Computed values

With HSE06, we obtain for β-SrCN2 (P = 6 GPa) a calculated bandgap of 4.60 eV.